{"compound": "the reaction ScBr3* → ScBr2* + Br* on Al/Sc-terminated Al3Sc(111) precovered with 10.3 H per nm²", "system": "1.16 nm² cell", "method": "harmonic transition-state theory on rev-vdW-DF2", "remark": "this method missed its lab check on clean surfaces' barriers; the barrier may be too high, as the path starts above the reactants' lowest state; no saddle was found on the path; may be too fast, as any rise to the separated fragments isn't counted", "log10 of the forward rate constant in s⁻¹ (200 °C)": 2.4, "log10 of the forward rate constant in s⁻¹ (300 °C)": 4.4, "log10 of the forward rate constant in s⁻¹ (400 °C)": 5.8, "log10 of the reaction probability per collision from the gas (300 °C, if the layer doesn't block it)": 0.0}
{"compound": "reaction Ru(Me-amd)2(CO)2* → Ru(CH3NC(CH3)NCH2)(Me-amd)(CO)2* + H* on Al-terminated RuAl(100) precovered with 2.5 CH3 per nm²", "system": "1.61 nm² cell, Me-amd: N,N'-dimethylacetamidinate", "method": "harmonic transition-state theory on optB88-vdW//rev-vdW-DF2", "remark": "the same calculation in rev-vdW-DF2 missed its lab check on clean surfaces' barriers; the barrier may be far too high, as the path may not begin at the reactant's lowest pose; may be too fast, as any rise to the separated fragments isn't counted", "log10 of the forward rate constant in s⁻¹ (200 °C)": -2.4, "log10 of the forward rate constant in s⁻¹ (300 °C)": 0.4, "log10 of the forward rate constant in s⁻¹ (400 °C)": 2.4}
{"compound": "elementary step Si₂H₆(ads) + Cl(ads) → SiH₃SiH₂(ads) + HCl(ads) on tetragonal MoSi₂(112) (Si termination) precovered with 4.8 Cl nm⁻²", "system": "1.24 nm² cell", "method": "harmonic transition-state theory on rev-vdW-DF2", "remark": "this method missed its lab check on clean surfaces' barriers; the surface itself rearranges; the layer rearranges into a higher form than its reference, and a lower one may exist", "log10 of the forward rate constant in s⁻¹ (200 °C, per site at unit coverages)": 0.6, "log10 of the forward rate constant in s⁻¹ (300 °C, per site at unit coverages)": 2.8, "log10 of the forward rate constant in s⁻¹ (400 °C, per site at unit coverages)": 4.3, "log10 of the backward rate constant in s⁻¹ (300 °C, per site at unit coverages)": 6.8}
{"compound": "CF₂C(O)CHC(CF₃)O* → CF₂C(O)CC(CF₃)O* + H* step on the (001) face of Al/Cu-terminated η2-CuAl, indexed with b < c < a", "method": "harmonic transition-state theory on RPBE//rev-vdW-DF2", "log10 of the forward rate constant in s⁻¹ (200 °C)": -3.8, "log10 of the forward rate constant in s⁻¹ (300 °C)": -0.8, "log10 of the forward rate constant in s⁻¹ (400 °C)": 1.4, "log10 of the backward rate constant in s⁻¹ (300 °C, per site at unit coverages)": 5.4}
{"compound": "step HCHO* → CH₂* + O* on p-cymene-precovered Ru(0001) (0.6 p-cymene/nm²)", "system": "1.59 nm² cell, cymene: p-cymene", "method": "harmonic transition-state theory on r²SCAN+rVV10//rev-vdW-DF2", "remark": "the same calculation in rev-vdW-DF2 missed its lab check on clean surfaces' barriers", "log10 of the forward rate constant in s⁻¹ (200 °C)": 3.2, "log10 of the forward rate constant in s⁻¹ (300 °C)": 5.0, "log10 of the forward rate constant in s⁻¹ (400 °C)": 6.3, "log10 of the backward rate constant in s⁻¹ (300 °C, per site at unit coverages)": -7.1}
{"compound": "N-precovered Ir(111) (5.8 × 10¹⁴ N cm⁻²): H₂* → 2 H*", "system": "1.03 nm² cell", "method": "harmonic transition-state theory on optB88-vdW//rev-vdW-DF2", "remark": "the same calculation in rev-vdW-DF2 missed its lab check on clean surfaces' barriers; a stray imaginary mode, so a lower structure may lie near; the saddle is mainly another motion than the bond's breaking", "log10 of the forward rate constant in s⁻¹ (200 °C)": 11.1, "log10 of the forward rate constant in s⁻¹ (300 °C)": 11.1, "log10 of the forward rate constant in s⁻¹ (400 °C)": 11.2}
{"compound": "reaction ZrCpCl2* → ZrCpCl* + Cl* on Al-terminated D023-ZrAl3(110)", "method": "harmonic transition-state theory on r²SCAN+rVV10//rev-vdW-DF2", "remark": "the same calculation in rev-vdW-DF2 missed its lab check on barriers", "log10 of the forward rate constant in s⁻¹ (200 °C)": 8.1, "log10 of the forward rate constant in s⁻¹ (300 °C)": 8.9, "log10 of the forward rate constant in s⁻¹ (400 °C)": 9.5, "log10 of the backward rate constant in s⁻¹ (300 °C, per site at unit coverages)": 6.8}
{"compound": "elementary step MoI₄* → MoI₃* + I* on Al-covered Mo(110) with 14.3 preadsorbed Al atoms per nm²", "system": "1.12 nm² cell", "method": "harmonic transition-state theory on optB88-vdW//rev-vdW-DF2", "remark": "the same calculation in rev-vdW-DF2 missed its lab check on clean surfaces' barriers; may be too fast, as any rise to the separated fragments isn't counted", "log10 of the forward rate constant in s⁻¹ (200 °C)": 10.0, "log10 of the forward rate constant in s⁻¹ (300 °C)": 10.4, "log10 of the forward rate constant in s⁻¹ (400 °C)": 10.7, "log10 of the reaction probability per collision from the gas (300 °C)": 0.0}
{"compound": "reaction CH2C(CH2)NC* → CH2CCH2* + CN* on Ni-terminated δ-Ni2Si(100) (axes b < a < c) precovered with 7.6 Si per nm²", "system": "1.05 nm² cell", "method": "harmonic transition-state theory on RPBE//rev-vdW-DF2", "remark": "the barrier may be too high, as the path starts above the reactants' lowest state", "log10 of the forward rate constant in s⁻¹ (200 °C)": 0.8, "log10 of the forward rate constant in s⁻¹ (300 °C)": 3.1, "log10 of the forward rate constant in s⁻¹ (400 °C)": 4.7, "log10 of the backward rate constant in s⁻¹ (300 °C, per site at unit coverages)": 4.0}
{"compound": "the reaction Mo(NH)(PF3)* → MoN(PF3)* + H* on Mo/N-terminated β-Mo2N(001)", "method": "harmonic transition-state theory on rev-vdW-DF2", "remark": "this method missed its lab check on barriers", "log10 of the forward rate constant in s⁻¹ (200 °C)": 0.4}
{"compound": "AlI₃* → AlI₂* + I* on Al/Ni-terminated NiAl(110) with 3.2 preadsorbed PF₃ per nm²", "system": "0.94 nm² cell", "method": "harmonic transition-state theory on rev-vdW-DF2", "remark": "this method missed its lab check on clean surfaces' barriers; it may split as it lands; the saddle has no imaginary mode on a rigid slab; the layer rearranges into a higher form than its reference, and a lower one may exist; an earlier saddle may be higher; may be too fast, as any rise to the separated fragments isn't counted", "log10 of the forward rate constant in s⁻¹ (200 °C)": 11.7, "log10 of the forward rate constant in s⁻¹ (300 °C)": 11.8, "log10 of the forward rate constant in s⁻¹ (400 °C)": 11.8}
{"compound": "reaction SiH3CH3* → CH3* + SiH3* on Si-terminated MnP-type RhSi(011) (axes b < a < c) precovered with 10.1 F per nm²", "system": "1.58 nm² cell", "method": "harmonic transition-state theory on rev-vdW-DF2", "remark": "this method missed its lab check on clean surfaces' barriers; the surface itself rearranges; the layer rearranges into a lower form than its reference; the layer has a lower arrangement that the search missed; the saddle has no imaginary mode on a rigid slab; counts from the reactant's rearranged layer; the top may be too high, as its layer is in a higher form than the reactant's; may include a further rebuilding of the surface", "log10 of the forward rate constant in s⁻¹ (200 °C)": -6.3, "log10 of the forward rate constant in s⁻¹ (300 °C)": -3.2, "log10 of the forward rate constant in s⁻¹ (400 °C)": -1.0}
{"compound": "the reaction Rh(EtCp)(chd)* + O* → Rh(chd)* + cyclo[C(CH2CH3)(O)CHCHCHCH]* on Rh(211) precovered with 7.9 O per nm²", "system": "1.78 nm² cell, chd: 1,3-cyclohexadiene", "method": "harmonic transition-state theory on RPBE//rev-vdW-DF2", "remark": "the layer rearranges into a higher form than its reference, and a lower one may exist; an adsorbate's ring lies on the surface, and has nearly left its metal; the surface itself rearranges; DFT didn't follow the whole path; may be too fast, as any rise to the separated fragments isn't counted", "log10 of the forward rate constant in s⁻¹ (200 °C, per site at unit coverages)": -4.0, "log10 of the forward rate constant in s⁻¹ (300 °C, per site at unit coverages)": -1.0, "log10 of the forward rate constant in s⁻¹ (400 °C, per site at unit coverages)": 1.2}
{"compound": "reaction Si3H8* → SiH3SiHSiH3* + H* on Si-terminated PtSi(011) (axes b < a < c) precovered with 3.8 CH3 per nm²", "system": "1.58 nm² cell", "method": "harmonic transition-state theory on rev-vdW-DF2", "remark": "this method missed its lab check on clean surfaces' barriers", "log10 of the forward rate constant in s⁻¹ (200 °C)": 10.4, "log10 of the forward rate constant in s⁻¹ (300 °C)": 10.7, "log10 of the forward rate constant in s⁻¹ (400 °C)": 10.9, "log10 of the backward rate constant in s⁻¹ (300 °C, per site at unit coverages)": -0.1, "log10 of the reaction probability per collision from the gas (300 °C, if the layer doesn't block it)": -1.5}
{"compound": "dissociation SiH₃N(CH₃)₂* → SiH₂N(CH₃)₂* + H* on the mixed Ru/Si-terminated RuSi(110) surface (CsCl structure) precovered with 3.1 PF₃ per nm²", "system": "0.97 nm² cell", "method": "harmonic transition-state theory on rev-vdW-DF2", "remark": "this method missed its lab check on clean surfaces' barriers; may be too fast, as any rise to the separated fragments isn't counted", "log10 of the forward rate constant in s⁻¹ (200 °C)": 11.4, "log10 of the forward rate constant in s⁻¹ (300 °C)": 11.8, "log10 of the forward rate constant in s⁻¹ (400 °C)": 12.1, "log10 of the reaction probability per collision from the gas (300 °C, if the layer doesn't block it)": 0.0}
{"compound": "RhCl(CO)₂* → Rh(CO)₂* + Cl* on Al/Rh-terminated RhAl(110) with 5.9 preadsorbed CH₃ per nm²", "system": "1.01 nm² cell", "method": "harmonic transition-state theory on rev-vdW-DF2", "remark": "this method missed its lab check on clean surfaces' barriers; it may split as it lands; no saddle, as the path falls straight to the products; may be too fast, as any rise to the separated fragments isn't counted", "log10 of the forward rate constant in s⁻¹ (200 °C)": 13.0, "log10 of the forward rate constant in s⁻¹ (300 °C)": 13.1, "log10 of the forward rate constant in s⁻¹ (400 °C)": 13.1}